Computed values

SrPbW2O8 (I-4) was studied in hybrid DFT (HSE06), where its heat of formation equals -2.29 eV per atom. AgIn3As2S2 (P-4m2) was studied in DFT (r2SCAN), where its heat of formation equals -0.46 eV per atom.